First-principles data

## BiSb₁₅Br₄₈ (space group Cm), (20-1) surface plane
r2SCAN+rVV10 results
surface energy σ: 0.1 J/m²

## In₄HgTe₃ (space group P-43m), neutral In vacancy defect
r2SCAN+rVV10 results
change in total supercell magnetisation on introducing a vacancy: 0.00 μ_B

## Mg2Ni3P (space group R-3m), (20-25) surface, no spin
r2SCAN results
E_vac − E_F: 3.9 eV

## V₄Mn₃GdO₁₂ (space group Im-3)
r2SCAN+U results
cell volume per atom: 10 Å³ per atom